Calculated properties

1. an N vacancy near the interface of Si2N2O on Si(001), 0.7 Å into the amorphous Si2N2O from interface 2, at a site bonded to 3 Si, Fermi level at the VBM of Si, against N2 molecules: HSE06 (remark: one site in one model; the defect moves or rebonds away from this site; not checked against measurements) E_f (q = +1) 0.61 eV, E_f (q = 0) 1.92 eV, E_f (q = -1) 2.92 eV
2. a-TiO2 with a surface OH coverage of 4.1 per nm², reaction O-[C4H12NSi]* + Ti(NMe2)4 → O-Ti(NMe2)3* + [C4H12NSi]NMe2* (Ti(NMe2)4 = tetrakis(dimethylamido)titanium) at a full inhibitor layer of bis(dimethylamino)dimethylsilane (bound by SiMe2(NMe2)2 + H* → SiC4H12N* + C2H7N; 2.0 per nm²), less one molecule per cell,, slab cell with a surface area of 1.46 nm²: r2SCAN+rVV10 (remark: not checked against measurements; one patch of a glass that a learned potential made) reaction energy from the separated reactants to the adsorbed products -1.07 eV
3. indium gallium zinc oxide [P2/m, monoclinic], tin substitutional on indium, Ga and Zn ordered in rows, charge +1, on the In site with 6 O at 2.17 to 2.23 Å, atom: In with 6 O at 2.15 to 2.21 Å, 3.3 Å from the defect: PBEsol ΔSCF on r2SCAN geometries (remark: such values missed their lab check, which had only other elements) ΔEB(In 3d) relative to the same site in the perfect lattice 0.41 eV, In 3d core-level shift with respect to the site-averaged pristine bulk value 0.39 eV
4. Cu2O(100) slab with 5.6 bridge-bonded OH per nm² (native Cu oxide model), reaction O-H* + RuO4 → O-RuO3(OH)*, 1.43 nm² supercell, gas pressure 10 Pa: transition-state theory on optB88-vdW//r2SCAN+rVV10 (remark: r2SCAN+rVV10 missed its lab check on sticking probabilities; a lower path may exist; a structure isn't fully relaxed; its electronic state is in doubt; the path was followed in a higher electronic state) lg(k_rev/s⁻¹), T = 250 °C 8.5
5. C vacancy near the interface of SiO2 on 4H-SiC(11-20), 4H-SiC side of interface 2, depth 3.8 Å, site with 4 Si neighbors: HSE06 (remark: one site in one model; includes a wider rearrangement of the stack; the carrier is trapped on other atoms nearby; this method missed its lab check) effective correlation energy U for defect charge q = -1 -0.43 eV
6. O-covered Ru(10-10) at a coverage of 4.4 O atoms/nm², starting from the clean surface, removal of one surface atom as RuO3(g), A = 0.92 nm² per surface cell: RPBE//r2SCAN+rVV10 (remark: not checked against measurements; an upper bound; r2SCAN+rVV10's magnetism here may be an artefact) minimum removal energy over the sites sampled, any ligands coming from the surface 6.68 eV
7. hydroxylated monoclinic ZrO2(-111), with 4.5 bridging OH per nm², reaction O-H* + Hf(NMe2)4 → O-Hf(NMe2)3* + HNMe2 (Hf(NMe2)4 = tetrakis(dimethylamido)hafnium) at a full inhibitor layer of acetic acid (bound by AcOH + OH* → C2H3O2* + H2O; 4.5 per nm²), less one molecule per cell,, 1.33 nm² cell, gas at 10 Pa: transition-state theory on HSE06-D3(BJ)//r2SCAN+rVV10 (remark: not checked against measurements; from a constrained structure, not a true saddle; with estimated vibrations) log10 of the net rate per site in s⁻¹ at 150 °C, ignoring competing reactions 3.8, log10 of the net rate per site in s⁻¹ at 250 °C, ignoring competing reactions 1.8, log10 of the net rate per site in s⁻¹ at 350 °C, ignoring competing reactions 0.2
8. bcc Mo(110) / CrB-type ZrAl(001) junction, bottom-to-top order, 14:5 surface-cell match, maximum strain 2.1%, 7° twist between close-packed rows of successive crystals: r²SCAN (remark: an idealized interface; a lower structure may exist) interfacial layer separation between the bottom Mo and the top ZrAl 2.32 angstrom, minimum Mo–Al distance across the lower Mo/upper ZrAl interface 2.64 angstrom, minimum Mo–Zr distance across the lower Mo/upper ZrAl interface 2.68 angstrom
9. aqueous equilibrium [TeCl3(OH)(H2O)] + Cl⁻ + H⁺ ⇌ [TeCl4(H2O)2]: PBE0-D3(BJ)/SMD//B3LYP-D4 with 12 explicit outer waters (remark: not checked against measurements, and ωB97M-V/SMD's mean absolute error on binding constants is 1.8 log units) log K value for the reaction at 25 °C -8.7
10. second transition state in the aqueous cleavage of the Si-O bond of Si(CH3)3-OSi(OH)3 (a cluster model of a silylated oxide or low-k film) by acetic acid, 3 further explicit waters, etchant at 1 mol/L, associative path; at this point: Si-O breaks and H transfer: ωB97M-V/SMD//B3LYP-D4 Wiberg bond index of the Si–O bond to the leaving group 0.30, IAO-derived charge of the silicon center 1.48 e, IAO charge q(O) of the leaving atom -0.98 e
11. hydrogen-passivated Si0.5Ge0.5(100)-(2×1) surface with a single H on every dimer atom, reaction Si-H* + BCl3 → Si-Cl* + BHCl2, slab cell with a surface area of 1.22 nm²: optB88-vdW//r2SCAN+rVV10 (remark: r2SCAN+rVV10 missed its lab check on barriers; one random arrangement of the alloy) transition-state energy relative to the adsorbed state 0.55 eV, energy of the transition state with respect to the separated reactants 0.17 eV
12. gallium mononitride [P63mc, hexagonal], wurtzite-type, sheared along [1-100] on (0001) with the remaining stresses relaxed to zero: r²SCAN ε⊥ (normal to the slip plane) at shear strain γ = 35.9% 0.9 %, ε⊥ (normal to the slip plane) at shear strain γ = 36.8% 1.0 %
13. Mo(110) slab with a single Pd-for-Mo substitution at 2.1 Å depth: BEEF-vdW on rescaled rev-vdW-DF2 geometries (remark: the same calculation in rev-vdW-DF2 missed its lab check on pure metals) formation energy of substitutional Pd on the Mo site (referenced to the elemental solids) 0.94 eV, ΔE_seg (this site minus the equivalent site at 4.4 Å depth) 0.01 eV
14. second transition state in the aqueous cleavage of the Hf-O bond of Hf(OH)3-OZr(OH)3 (a cluster model of doped or mixed HfO2) by H2O2 (keeping its O-O bond), 3 further explicit waters, etchant at 1 mol/L, a path on which the metal first binds the new group; at this point: H transfer: ωB97M-V/SMD//B3LYP-D4 Wiberg bond index of the Hf–O bond to the leaving group 0.46, IAO-derived charge of the hafnium center 1.73 e, IAO charge q(O) of the leaving atom -0.82 e
15. amorphous indium gallium zinc oxide with an atomic ratio of In:Ga:Zn = 4:1:1, In atom (bonded to 5 O; to 6 O without the defect; 3.02 Å from the defect) at interstitial H (charge -1; as H on metal; nearest metals Zn at 1.8 Å, In at 1.8 Å, In at 2.8 Å, Ga at 2.9 Å and In at 3.0 Å): r²SCAN (remark: not checked against measurements; a learned potential made the glass; usually not the lowest form at this charge; without the cell's charged background, about 0.2 eV higher per unit of positive charge; with the core hole its sign may differ) initial-state In 1s core-level binding energy shift relative to the In average in the defect-free film -0.10 eV, initial-state In 1s core-level binding energy shift relative to the same atom in the defect-free structure 0.05 eV
16. IrH(PF3)2* → Ir(PF3)2* + H* on Ir(111): rev-vdW-DF2 (remark: this method missed its lab check) reaction barrier measured from the adsorbed reactant 0.15 eV